First-principles data

With MACE-MPA-0 (machine-learned potential), we obtain for the Co_{Mn} defect in MnAl6 (Cmcm, orthorhombic) (1 out of 4) a ΔE_sub of -0.27 eV.
With GGA-PBEsol, we obtain for Ge substituting for As in Al2SbAs (P-4m2) (1 in 8) a ΔE_sub of 1.36 eV.
With PBE+D3(BJ), we obtain for Sb substituting for Te in IrTe2 (P-3m1) (1 in 18) a ΔE_sub of 0.37 eV.
With rVV10, we obtain for the Sb_{Bi} defect (site 2 of 2) in YScPt2Bi2 (P-4m2, tetragonal) (1 out of 8) (remark: doubtful: it includes the strain energy of another functional's geometry) a ΔE_sub of -0.59 eV.